With DFT-r2SCAN, we obtain for LiBa4AgRe2N8 (Pm) an energy of formation of -0.85 eV per atom. With DFT-HSE06, we obtain for CuAs₂ (#14) an energy of formation of -0.04 eV per atom. Calculations on Rb2Sn2O3 (I213) with r²SCAN+rVV10 yield an energy of formation of -1.62 eV per atom. With DFT-r2SCAN, we obtain for Ca3HgO4 (R-3) an energy of formation of -2.49 eV per atom. Calculations on LiYS₂ (#166) with DFT-r2SCAN yield an energy of formation of -2.12 eV per atom. Calculations on NaSnP (#186) with r²SCAN+rVV10 yield an energy of formation of -0.39 eV per atom. With DFT-r2SCAN, we obtain for Rb₃Ba₄AgHf₂Zr₂Nb₄O₂₄ (#35) an energy of formation of -3.09 eV per atom. With DFT-r2SCAN, we obtain for cubic cobalt monoxide (#225) an energy of formation of -1.07 eV per atom. Experimentally, CoO (Fm-3m) has a formation enthalpy of -237.9 kJ/mol.